## Zr3In [P63/mmc], (10-10) surface, 10.8 Å film
HSE06 results
work function: 3.25 eV

## monoclinic HfNb2MoC4 (010) surface [C2/m], 4.7 Å film
HSE12s results
work function: 3.92 eV

## orthorhombic Sc6Ru5Ag (001) surface [Immm], 13.5 Å film
GGA-PBEsol results
work function: 4.11 eV

## triclinic BaIrO5 (001) surface [P-1], 13.2 Å film
GGA-PBEsol results
work function: 4.80 eV

## cubic Ca3Ni4In4 (001) surface [I-43m], 3.8 Å film
HSE06 results
work function: 4.27 eV

## YIrZn [Cmcm], (100) surface, 4.1 Å film
GGA-PBEsol results
work function: 3.38 eV

## orthorhombic Ba3SnCl2 (100) surface [Immm], 9.5 Å film
MS-B86bl results
work function: 2.03 eV

## AuSn4 [I41/a], (110) surface, 6.6 Å film
optB86b-vdW results
work function: 4.35 eV

## AuAg4, (001) film, about 10 Å thick ({100} on the underlying cubic axes), with Cu for the outermost Ag
HSE06 results
work function: 3.99 eV

## tetragonal Sc5Pd4Al (101) surface [P4/mmm], 9.7 Å film
WC results
work function: 3.27 eV

## orthorhombic RuAl2 (001) surface [Fddd], 6.6 Å film
TASK results
work function: 4.13 eV

## tetragonal AgCu3 (101) surface [P4/nmm], 8.0 Å film
LDA results
work function: 4.53 eV

## Rh2Ni3, (001) film, about 13 Å thick ({110} on the underlying cubic axes), with Co for the outermost Ni
HSE06 results
remark: doubtful
work function: 4.42 eV

## tetragonal TaAl6 (001) surface [I4/mmm], 14.3 Å film
r²SCAN results
work function: 4.43 eV

## Sc2Pd3Al [P-3m1], (10-10) surface, 3.9 Å film
HSEsol results
work function: 3.71 eV

## CrB-type ZrSi (100) surface, 9.3 Å film
BLYP results
work function: 3.62 eV

## tetragonal Au2Sn (101) surface [I4/mmm], 6.8 Å film
LDA results
work function: 4.60 eV

## monoclinic V2Mo2C3 (001) surface [C2/m], 10.2 Å film
mBEEF results
work function: 3.58 eV

## monoclinic TaW5 (100) surface [C2/m], 19.0 Å film
HSE06 results
work function: 4.09 eV

## monoclinic MgAg3ZnGa (100) surface [P2_1/m], 22.2 Å film
r²SCAN results
work function: 4.14 eV

## tetragonal Rh4CoAl5 (101) surface [P4/mmm], 11.6 Å film
HISS results
work function: 3.58 eV

## rhombohedral RuCoNi2 (11-20) surface [R-3m], 3.8 Å film
HSE06 results
remark: doubtful
work function: 4.20 eV

## monoclinic Sc6PAs5 (010) surface [C2/m], 5.7 Å film
r²SCAN results
work function: 4.34 eV

## monoclinic Cs4PtO4 (010) surface [C2/m], 13.2 Å film
SG4 results
work function: 3.11 eV

## hexagonal TiCu2 (10-10) surface [P6_3/mmc], 8.3 Å film
r²SCAN results
work function: 3.91 eV

## Ti5NbCo6 [Immm], (001) surface, 11.7 Å film
r²SCAN results
work function: 4.24 eV

## MgPd3P, (010) film, about 8 Å thick (on the ordered crystal's own axes), with Li for the outermost Mg
GGA-PBEsol results
work function: 4.44 eV

## LaRhAsO [P4/nmm], (100) surface, 4.1 Å film
mBEEF results
work function: 4.39 eV

## trigonal Co2Ni2Cu (10-10) surface [P-3m1], 4.3 Å film
optPBE-vdW results
work function: 4.67 eV

## orthorhombic Ti2Ta2Zn (001) surface [Fmmm], 11.0 Å film
r²SCAN+SOC results
work function: 4.99 eV

## hexagonal LuRhSn (10-10) surface [P-62m], 19.5 Å film
HSE12s results
work function: 3.86 eV

## orthorhombic TiCoAl (010) surface [Cmcm], 10.4 Å film
r²SCAN results
work function: 4.34 eV